First-principles data

Within LAK on r2SCAN geometries, an H that isn't a hydroxyl's at an O vacancy holding one H (charge 0; with one electron trapped on metals) in amorphous gallium-zinc oxide (5:1 Ga:Zn) (remark: not checked against measurements; a learned potential made the glass; such forms are almost never the stable ones; some sites may ionize in a larger cell; some sites aren't minima in HSE06) is found to have a site-averaged isotropic hyperfine constant of ¹H (32 sites) of 89 MHz, a lowest ¹H Fermi contact hyperfine coupling among 32 sites of -2.0 MHz, an A_iso(¹H) (maximum of 32 sites) of 265 MHz, a standard deviation (1σ) of the ¹H isotropic hyperfine coupling constant over 32 sites of 80 MHz, a mean isotropic hyperfine coupling constant of ¹H over the 5 sites bonded to 1 Ga of 27 MHz and a mean isotropic hyperfine coupling constant of ¹H over the 16 sites bonded to 2 Ga of 92 MHz. Within HSE06 on r2SCAN geometries, an H atom (neighbours In at 1.68 Å (which has 3 O); nearest O at 2.36 and 2.58 Å) at an O vacancy with one H 2.4 Å away (charge 0; as H on metal; the missing O was bonded to 2 In and 1 Zn; the metals nearest to the vacant site are In at 1.9 Å, In at 2.3 Å, Zn at 2.4 Å, In at 3.2 Å and Zn at 3.3 Å) in a-InGaZnO₄ at a low density of 5.53 g/cm³ (remark: not checked against measurements; a learned potential made the glass; this form is never the stable one in HSE06) is found to have an isotropic part of the ¹H hyperfine tensor of 62 MHz, a ¹H hyperfine coupling tensor principal component (smallest in magnitude) of 60.6 MHz, a ¹H hyperfine coupling tensor principal component (intermediate in magnitude) of 60.7 MHz and a largest-magnitude eigenvalue of the ¹H hyperfine matrix of 64.9 MHz.